First-principles data

## ordered CsSn0.5Ge0.5Br0.5Cl2.5 in Pmmm
PET-OMat-S (machine-learned potential) results
shear modulus (Hill average): 11.01 GPa
Young's modulus (Hill average): 28.61 GPa
highest zone-centre vibration of the computed cell: 220.3 cm⁻¹

## B4SbAs3 in P-43m
AM05 results
shear modulus (Hill average): 113.8 GPa
Young's modulus (Hill average): 263.4 GPa
energy of mixing from BSb and BAs in the F-43m structure: 50.43 meV/atom
Poisson's ratio (Hill average): 0.158
Vickers hardness (empirical estimate): 17.18 GPa
longitudinal speed of sound in a polycrystal: 7.121 km/s

## TiMoNi4 in C2/m
PET-OMat-S (machine-learned potential) results
shear modulus (Hill average): 76.17 GPa
Young's modulus (Hill average): 202.3 GPa

## NaH3SO5 in Cc
MACE-MPA-0 (machine-learned potential) results
shear modulus (Hill average): 10.87 GPa
Young's modulus (Hill average): 28.01 GPa
Poisson's ratio (Hill average): 0.289
longitudinal speed of sound in a polycrystal: 4.285 km/s
transverse speed of sound in a polycrystal: 2.335 km/s
elastic Debye temperature: 343.5 K

## In4Al3GaN8 in Pm
SevenNet-0 (machine-learned potential) results
shear modulus (Hill average): 70.96 GPa
Young's modulus (Hill average): 185.1 GPa
highest zone-centre vibration of the computed cell: 693.7 cm⁻¹
energy of mixing from InGaN2 and InAlN2 in the Pm structure: -4.703 meV/atom

## ordered Si1.5Ge0.5C in C2
DFT-PBEsol results
shear modulus (Hill average): 111.8 GPa
Young's modulus (Hill average): 269.1 GPa

## ordered InAs0.5P0.5 in P3m1
r²SCAN+rVV10 results
shear modulus (Hill average): 30.57 GPa
Young's modulus (Hill average): 79.28 GPa
elastic constant C11: 109.2 GPa
elastic constant C12: 48.24 GPa
elastic constant C13: 35.52 GPa
elastic constant C33: 128.2 GPa

## Mo3SSe3Te2 in Cm
MACE-MPA-0+D3(BJ) (machine-learned potential) results
shear modulus (Hill average): 22.59 GPa
Young's modulus (Hill average): 58.95 GPa
Poisson's ratio (Hill average): 0.305

## ordered Sr0.5Ca0.5 in Pm-3m
DFT-PBE results
shear modulus (Hill average): 7.97 GPa
Young's modulus (Hill average): 20.60 GPa
elastic constant C11: 19.94 GPa
elastic constant C12: 14.84 GPa
elastic constant C44: 16.25 GPa

## ZnTiO3 in Pna21
rigid-ion Morse (force field) results
remark: doubtful
shear modulus (Hill average): 101.8 GPa
Young's modulus (Hill average): 253.9 GPa
Poisson's ratio (Hill average): 0.247
longitudinal speed of sound in a polycrystal: 7.522 km/s
transverse speed of sound in a polycrystal: 4.359 km/s
elastic Debye temperature: 668.7 K

## Bi3SbSe2STe3 in Cm
PET-MAD-S 1.6+D3(BJ) (machine-learned potential) results
shear modulus (Hill average): 12.66 GPa
Young's modulus (Hill average): 33.52 GPa
highest zone-centre vibration of the computed cell: 221.5 cm⁻¹
energy of mixing from Bi3SbS3Te3 and Bi3SbSe3Te3 in the Cm structure: 4.339 meV/atom

## ordered Sn0.5Si0.5O2 in Pnc2
MACE-MPA-0 (machine-learned potential) results
shear modulus (Hill average): 56.74 GPa
Young's modulus (Hill average): 149.6 GPa
highest zone-centre vibration of the computed cell: 788.3 cm⁻¹
Poisson's ratio (Hill average): 0.318
longitudinal speed of sound in a polycrystal: 6.090 km/s
transverse speed of sound in a polycrystal: 3.145 km/s